Compound & System & Theory & Remark & ⁸⁷Sr QCC (eQV_zz/h) [MHz] & net spin within the atom's Voronoi cell [electrons] \\
\hline
tetragonal TiSrO3 & (V_Sr + V_O) complex, charge +1, spin 1/2, on the O site with 4 Sr and 2 Ti at a mean 2.49 Å, about C1 symmetry, nucleus: Sr with 11 O at 2.58 to 2.82 Å, 2.58 Å from the atom with the most spin & PBEsol on HSE06 geometries & this charge is never the stable one; some of the distortion may be the host's own & -24.3 & -0.001 \\